Calculated properties

- La2Au3 in Cmcm: r²SCAN elastic constant C11 80.5 GPa, elastic constant C12 44.9 GPa, elastic constant C13 62.0 GPa, elastic constant C22 114 GPa, elastic constant C23 87.5 GPa, elastic constant C33 110 GPa
- BiMgCo3O8 in R-3m: r2SCAN+U elastic constant C11 287 GPa, elastic constant C12 78.6 GPa, elastic constant C13 63.0 GPa, elastic constant C33 209 GPa, elastic constant C44 75.7 GPa, elastic constant C14 -8.4 GPa
- AgSO3F in C2/m: r2SCAN+rVV10 (remark: elastically unstable) elastic constant C44 5.4 GPa, elastic constant C55 13.9 GPa, elastic constant C66 1.3 GPa, elastic constant C15 1.6 GPa, elastic constant C25 -1.9 GPa, elastic constant C35 1.2 GPa
- ScCr2B2 in I4/mmm: r²SCAN elastic constant C11 299 GPa, elastic constant C12 278 GPa, elastic constant C13 87.0 GPa, elastic constant C33 528 GPa, elastic constant C44 178 GPa, elastic constant C66 205 GPa